When a B-on-O substitution in bixbyite In2O3 (defect charge +5, off-center B resembling an interstitial next to a vacancy, scattering by free carriers excluded, 1e20 defects per cm³) is calculated with PBEsol (partly with r²SCAN force constants) + T-matrix and Boltzmann transport (remark: the same calculation in r2SCAN missed its lab check on dopants that give free carriers; the defect's scattering is probably a little low), the lattice contribution to thermal conductivity at 300 K including boundary scattering with Lb = 20 nm is 2.69 W/m-K, the lattice contribution to thermal conductivity at 300 K including boundary scattering with Lb = 100 nm is 3.89 W/m-K and the lattice contribution to thermal conductivity at 300 K including boundary scattering with Lb = 1000 nm is 6.15 W/m-K.